Computed values

According to LAK on r2SCAN geometries, an O atom (bonded to 2 In and 1 Ga at 1.81 to 2.15 Å) in amorphous InGaZnO4 (cooled at 3 K/ps) (defect-free, quenched sample 2) (remark: such values missed their lab check; a learned potential made the glass) has a ¹⁷O QCC (C_Q) of 5.39 MHz.